Formula; System; Method; Mean distance to the nearest neighbour [Å]; Shortest distance from Sr to its first shell of neighbours [Å]; Longest distance from Sr to its first shell of neighbours [Å]
infinite-layer SrCuO2; +6.75% shear deformation between [110] and [001]; r²SCAN; 2.101; 2.544; 2.668